{"compound": "t-ZrO2 (space group P42/nmc) with 6.25% Y on cation sites, 1.56% compensating V_O and 1.56% uncompensated V_O, each per O site", "system": "fully relaxed Zr30Y2O62 supercell, one special quasi-random structure", "method": "r2SCAN+rVV10", "remark": "this method missed its lab check", "energy relative to the polar Pca21 phase [meV per formula unit]": -9.7}
{"compound": "AlB2-type BaGa2", "method": "r2SCAN + Boltzmann transport with electron-phonon scattering", "remark": "this method missed its lab check on Hall coefficients for a constant mean free path; so anisotropic that a polycrystal's value can lie far from the mean; the functionals disagree on the Hall coefficient's sign", "ordinary weak-field Hall coefficient at 295 K (negative if electron-like) (field along a) [×10⁻¹⁰ m³/C]": -15.3, "ordinary weak-field Hall coefficient at 295 K (negative if electron-like) (field along c) [×10⁻¹⁰ m³/C]": 22.7, "ordinary weak-field Hall coefficient at 295 K (negative if electron-like) (averaged over directions) [×10⁻¹⁰ m³/C]": -2.61, "phonon-limited Hall mobility at 295 K (from the means over directions) [cm²/(V s)]": 3.1}
{"compound": "TiN(111), with a full layer of O in the places of the next N, after adsorbing 19.4 Cl per nm²", "system": "reaction HCl(g) → Cl(surface) + 1/2 H2(g), 0.93 nm² cell", "method": "RPBE//r2SCAN+rVV10", "remark": "not checked against measurements; a rebuilt layer, which a real surface needn't reach", "mean reaction energy (from zero up to this coverage) [eV]": 0.02}
{"compound": "C", "space_group": "Fd-3m", "system": "Al on C's site, charge +1, spin 1, about C3v symmetry, nucleus: Al with 4 C at 1.76 to 1.81 Å, part of the defect, 1.81 Å from the atom with the most spin", "method": "DD-PBE0 on HSE06 geometries", "remark": "probably depends on the cell's size; the isotropic part lacks core polarization", "isotropic ²⁷Al hyperfine coupling a [MHz]": -33.5, "axial ²⁷Al hyperfine coupling b (A∥ = a + 2b) [MHz]": -10.7}
{"compound": "Ga-N bond-breaking step in wet etching of GaN (modeled by the Ga(OH)2(H2O)-NH2 cluster) by liquid water", "system": "hydrolytic cleavage in neat water with 3 additional explicit waters", "method": "ωB97M-V/C-PCM//B3LYP-D4", "remark": "this method missed its lab check; includes the metal's uptake of water; the metal may hold too few waters", "Gibbs energy of the reactant complex relative to the separated reactants (25 °C) [kJ/mol]": 7.2, "Gibbs energy of the transition state relative to the separated reactants (Ga-N breaks, 25 °C) [kJ/mol]": 39.5, "Gibbs energy of the product complex relative to the separated reactants (25 °C) [kJ/mol]": 3.7}
{"compound": "wurtzite GaN", "space_group": "P63mc", "system": "Ge on N's site, charge 0, spin 1/2, about C1 symmetry, nucleus: Ga with 3 N at 1.91 to 1.93 Å and 1 Ge at 2.33 Å, 2.33 Å from the atom with the most spin", "method": "PBEsol on HSE06 geometries", "quadrupole coupling eQVzz/h of ⁶⁹Ga [MHz]": 29.4, "net spin on the atom (in its Voronoi cell) [electrons]": 0.135}
{"compound": "a-InGaZnO4", "system": "In atom (bonded to 6 O; 2.91 Å from the defect) at interstitial H (charge -1; as a hydroxyl; nearest metals Ga at 2.5 Å, In at 2.7 Å, In at 2.9 Å, In at 2.9 Å and Zn at 3.0 Å)", "method": "LAK on r2SCAN geometries", "remark": "such values missed their lab check, which had only other elements; a learned potential made the glass; it may ionize in a larger cell; metals trap two of the electrons, and in HSE06 such forms are almost never as stable as charge +1; includes a lasting rearrangement of the glass", "quadrupole coupling C_Q of ¹¹⁵In [MHz]": 303}
{"compound": "reaction Ni(dmap)* → Ni* + dmap* on Ni-terminated δ-Ni2Si(100) (axes b < a < c)", "system": "dmap: 1-dimethylamino-2-propoxide", "method": "harmonic transition-state theory on RPBE//rev-vdW-DF2", "log10 of the forward rate constant in s⁻¹ (200 °C)": 0.8, "log10 of the forward rate constant in s⁻¹ (300 °C)": 3.1, "log10 of the forward rate constant in s⁻¹ (400 °C)": 4.7, "log10 of the backward rate constant in s⁻¹ (300 °C, per site at unit coverages)": 3.8}